Simulation summary

Formula  Symmetry  Case  Method  Remark  Result  observed
Sn3Pb3S2Se4  C2  -  TPSSh  doubtful: the run may have ended in a false, metastable or unconverged electronic or spin state  calculated smallest direct gap 0.160 eV  -
BaAl2Se2Te2  Cccm  -2% uniaxial strain along [100]  r²SCAN+D4+SOC  -  calculated smallest direct gap 2.946 eV  -
Na₃IF₂  P3̄m1  -  HSE06 hybrid DFT  -  calculated smallest direct gap 2.178 eV; directionally averaged hole effective mass (harmonic mean) 0.518 m_0  -
CdZn5S4Se2  P3m1  +2.25% shear strain between [11-20] and [1-100]  HSE06 hybrid DFT  -  calculated smallest direct gap 1.781 eV; E_strain 0.975 meV per atom; stress in shear 0.635 GPa  -
ordered FrK₃Te₁.₅Se₀.₅  Fmm2  -  HSE06 hybrid DFT  -  calculated smallest direct gap 2.573 eV  -
BeAg2SnSe4  I-42m  on the lattice of BeAg2SnS4  HSE06 hybrid DFT  -  calculated smallest direct gap 0.946 eV  -
TlBiS₂  R3̄m  -  r²SCANh  -  calculated smallest direct gap 1.090 eV  band gap = 0.4 eV
Ag2CdGeSe2Te2  Fmm2  -  HSE06 hybrid DFT  -  calculated smallest direct gap 0.472 eV  -
NaHg₂GaTe₄  I4̄2m  -  revM06  -  calculated smallest direct gap 2.134 eV  -
Hg2Be3S5  R3m  -  evGW0@r²SCAN  -  calculated smallest direct gap 1.982 eV  -
MgZrIrIn  F4̄3m  +1.5% isotropic strain within the (001) plane  HSE06 hybrid DFT  -  calculated smallest direct gap 1.829 eV; E_strain 2.952 meV per atom; half-trace of the in-plane stress tensor (compression negative) 1.889 GPa  -
SnGe₅S₂Te₄  Cm  ε_[100] = +2%, uniaxial  HSE06 hybrid DFT  -  calculated smallest direct gap 0.696 eV; E_strain 1.355 meV per atom; uniaxial stress (tension positive) 0.750 GPa  -